DFT results

At the PET-MAD-S 1.6 (machine-learned potential) level, BaSrCu2 (P4/mmm) shows a shear modulus (Hill average) of 16.30 GPa, a Young's modulus (Hill average) of 40.35 GPa, an elastic constant C11 of 48.54 GPa, an elastic constant C12 of 12.10 GPa, an elastic constant C13 of 15.60 GPa and an elastic constant C33 of 47.18 GPa.

At the DFT-HSE06 level, Ba2InTaO6 (Fm-3m) shows a calculated smallest direct gap of 5.958 eV.

According to DFT (LDA), BaNaO6Zr2 (P4/mmm, tetragonal) has a density of states within about 0.2 eV of the Fermi level of 0.610 states/eV per atom.

At the DFT (LDA) level, Ge3Sn5 (P-43m) shows a formation energy of 0.03 eV per atom.

According to rVV10, Ga2SeS (R3m) (+0.5% uniaxial strain along [1-100]) has a calculated smallest direct gap of 0.510 eV.

According to BEEF-vdW, MoNbPtTi (F-43m, cubic) (constrained to the TiNbMoCo lattice) has a density of states within about 0.2 eV of the Fermi level of 0.924 states/eV per atom and a mean Fermi velocity of 3.466 10⁵ m/s.

According to DFT (LDA), Sr2Au (I4/mmm) has a calculated band gap of 0.00 eV.

At the DFT-PBEsol level, AlIn3N3P (P3m1, trigonal) shows a volume of 16.5 Å³ per atom.